Q: What does PBEsol give for Au₂In₂O₃S₃ (C2) (-1% biaxial strain in the (100) plane)?
A: The energy relative to the unstrained cell is 0.941 meV/atom and the mean in-plane stress, positive in tension is -0.747 GPa.

Q: What does rVV10 give for graphite (C) (P6₃/mmc) (+2.25% shear strain between [1-100] and [11-20])?
A: The energy relative to the unstrained cell is 6.013 meV/atom and the shear stress is 9.614 GPa.

Q: What does PET-MAD-S 1.6+D3(BJ) (machine-learned potential) give for ordered AgInSe₀.₅Te₁.₅ (C2) (-1.2% biaxial strain in the (001) plane)?
A: The energy relative to the unstrained cell is 1.258 meV/atom and the mean in-plane stress, positive in tension is -0.514 GPa.

Task: estimate the optB88-vdW result for ordered Mg₀.₅Zn₀.₅O (P3m1) (+1.5% biaxial strain in the (0001) plane).
Answer: energy relative to the unstrained cell 3.334 meV/atom and mean in-plane stress, positive in tension 2.570 GPa

Task: estimate the PBE result for ordered InAs₀.₅Sb₀.₅ (P3m1) (+2% biaxial strain in the (0001) plane).
Answer: energy relative to the unstrained cell 7.067 meV/atom and mean in-plane stress, positive in tension 1.659 GPa

Q: What does PET-MAD-S 1.6 (machine-learned potential) give for Al₂InN₆Sc₃ (P4mm) (-0.8% biaxial strain in the (001) plane)?
A: The energy relative to the unstrained cell is 1.752 meV/atom and the mean in-plane stress, positive in tension is -3.367 GPa.

Task: estimate the PBE result for SnSi5C6 (P3m1) (-1% uniaxial strain along [0001]).
Answer: energy relative to the unstrained cell 1.732 meV/atom and uniaxial stress, positive in tension -4.790 GPa

Task: estimate the PBEsol result for CsTe2O6 (R-3m) (+2% biaxial strain in the (11-20) plane).
Answer: energy relative to the unstrained cell 8.767 meV/atom and mean in-plane stress, positive in tension 4.321 GPa

Q: What does PET-MAD-S 1.6 (machine-learned potential) give for KO₃Sn (P4mm) (+3.6% shear strain between [100] and [001])?
A: The energy relative to the unstrained cell is 1.687 meV/atom and the shear stress is 0.925 GPa.

Q: What does PET-MAD-S 1.6 (machine-learned potential) give for ordered Cd₀.₅Zn₀.₅Se₀.₅Te₀.₅ (R3m) (+1.6% biaxial strain in the (0001) plane)?
A: The energy relative to the unstrained cell is 3.980 meV/atom and the mean in-plane stress, positive in tension is 1.357 GPa.

Q: What does PET-OMat-S (machine-learned potential) give for ordered In₀.₇₅Ga₀.₂₅P₀.₂₅Sb₀.₅As₀.₂₅ (Pmm2) (-3% uniaxial strain along [001], other dimensions held)?
A: The energy relative to the unstrained cell is 5.968 meV/atom and the uniaxial stress, positive in tension is -2.106 GPa.

Task: estimate the CHGNet 0.3.0 (machine-learned potential) result for ordered HgS₀.₅Te₀.₂₅Se₀.₂₅ (P4̄m2) (+1.2% biaxial strain in the (110) plane).
Answer: energy relative to the unstrained cell 0.448 meV/atom and mean in-plane stress, positive in tension 0.188 GPa

Q: What does LDA give for Sn4Ge4Te9S3 (P1) (-4.5% uniaxial strain along [100]) (remark: doubtful: it includes the strain energy of another functional's geometry)?
A: The energy relative to the unstrained cell is -0.597 meV/atom.

Q: What does PBEsol give for BaSrTi2O6 (Pm) (+0.8% biaxial strain in the (100) plane)?
A: The energy relative to the unstrained cell is 0.908 meV/atom and the mean in-plane stress, positive in tension is 1.784 GPa.

Q: What does PBEsol give for N₂SiZn (P3m1) (-0.5% uniaxial strain along [0001])?
A: The energy relative to the unstrained cell is 0.320 meV/atom and the uniaxial stress, positive in tension is -1.836 GPa.

Task: estimate the PET-OMat-S (machine-learned potential) result for AsINb (Cm) (-4.5% uniaxial strain along [100]).
Answer: energy relative to the unstrained cell 7.489 meV/atom and uniaxial stress, positive in tension -1.452 GPa

Task: estimate the SevenNet-l3i5 (machine-learned potential) result for Mg6AlSn (P-6m2) (+2.25% biaxial strain in the (11-20) plane).
Answer: energy relative to the unstrained cell 2.606 meV/atom and mean in-plane stress, positive in tension 0.863 GPa

Task: estimate the PBEsol result for Co₂Cu₃ (R3̄m) (-3% biaxial strain in the (0001) plane) (remark: doubtful).
Answer: energy relative to the unstrained cell 28.93 meV/atom

Task: estimate the MACE-MPA-0 (machine-learned potential) result for ordered Ge₀.₅Si₀.₅O₂ (Cmmm) (+0.5% uniaxial strain along [100]).
Answer: energy relative to the unstrained cell 0.303 meV/atom and uniaxial stress, positive in tension 2.199 GPa

Task: estimate the PET-OMAD-S (machine-learned potential) result for GeMoSi₅W₂ (Fmm2) (+2.4% biaxial strain in the (001) plane).
Answer: energy relative to the unstrained cell 20.61 meV/atom and mean in-plane stress, positive in tension 9.849 GPa

Q: What does Stillinger-Weber (force field) give for a two-dimensional crystal of MoS₂ (+0.5% uniaxial strain along a shortest lattice vector)?
A: The energy relative to the unstrained cell is 0.215 meV/atom and the uniaxial stress, positive in tension is 0.492 N/m.

Task: estimate the SevenNet-0 (machine-learned potential) result for O₉Ru₂Sr₃Ti (Cmmm) (+2.25% uniaxial strain along [100]).
Answer: energy relative to the unstrained cell 3.247 meV/atom and uniaxial stress, positive in tension 3.690 GPa

Q: What does CHGNet 0.3.0 (machine-learned potential) give for Be₄TiV (F4̄3m) (+0.8% biaxial strain in the (110) plane)?
A: The energy relative to the unstrained cell is 1.050 meV/atom and the mean in-plane stress, positive in tension is 1.983 GPa.

Q: What does PET-OMAD-S (machine-learned potential) give for Ge₃NiRu₅Si₃ (Imm2) (+0.8% uniaxial strain along [010])?
A: The energy relative to the unstrained cell is 0.547 meV/atom and the uniaxial stress, positive in tension is 1.650 GPa.